wurtzite GaN in P63mc, Mn on Ga's site next to P on N's site, charge +2, spin 1, about C3v symmetry, nucleus: Mn with 3 N at 1.80 Å and 1 P at 2.16 Å, part of the defect and with the most spin; PBEsol on HSE06 geometries (remark: not checked against measurements); CQ(⁵⁵Mn): 8.76 MHz